## Si in Fd-3m, #227, N substituting for Si at the 90° Shockley partial, Burgers vector 1/6⟨112⟩, line along ⟨110⟩, glide plane (111), core structure: glide set, with the single-period reconstruction, one defect per 15.4 Å of line
r2SCAN results
remark: this method missed its lab check; the clean core has a lower form, which was corrected for
segregation energy to the dislocation with EF at VBM + 0.08 eV, sign chosen so that positive means attraction: 1.28 eV
segregation energy to the dislocation with EF at VBM + 0.59 eV, sign chosen so that positive means attraction: 1.52 eV

## SiC in F-43m, #216, Si-site W impurity at the Lomer edge dislocation with C core, Burgers vector 1/2⟨110⟩, line along ⟨110⟩, glide plane (001), core structure: 5/7 ring, one defect per 12.3 Å of line
HSE06 on r2SCAN geometries results
remark: the same calculation in r2SCAN missed its lab check in Si; may be much too strong, as the cell's other dislocations add to the shear; the crystal between the cell's cores is strongly sheared
Eb to the dislocation (q = +1, Eb > 0 attractive): 1.14 eV
Eb to the dislocation (q = +2, Eb > 0 attractive): 0.83 eV
Eb to the dislocation (q = 0, Eb > 0 attractive): 1.70 eV

## GaAs in F-43m, interstitial Li at the perfect screw dislocation, Burgers vector 1/2⟨110⟩, line along ⟨110⟩, core structure: glide set, reconstructed with a double period, one defect per 16.0 Å of line
r2SCAN results
remark: this method missed its lab check in Si
binding energy to the dislocation (positive = attractive) for a mid-gap Fermi level, charge state 0 at the core and +1 in the bulk: 0.67 eV
Eb to the dislocation (q = +1, Eb > 0 attractive): 0.51 eV

## InP in F-43m, Al on In's site at the P core of the 30° Shockley partial, Burgers vector 1/6⟨112⟩, line along ⟨110⟩, glide plane (111), core structure: glide set, with its core atoms paired along the line, one defect per 16.7 Å of line
r2SCAN results
remark: this method missed its lab check in Si
segregation energy to the dislocation with EF at VBM + 0.49 eV, sign chosen so that positive means attraction: 0.15 eV
segregation energy to the dislocation with EF at VBM + 0.99 eV, sign chosen so that positive means attraction: 0.15 eV

## GaP in F-43m, #216, substitutional Ni on the Ga site at a perfect screw dislocation, Burgers vector 1/2⟨110⟩, line along ⟨110⟩, core structure: glide set, reconstructed with a double period, one defect per 15.4 Å of line
HSE06 on r2SCAN geometries results
remark: the same calculation in r2SCAN missed its lab check in Si
segregation energy to the dislocation with EF at VBM + 0.4 eV, sign chosen so that positive means attraction: 1.09 eV
segregation energy to the dislocation with EF at VBM + 1.74 eV, sign chosen so that positive means attraction: 0.76 eV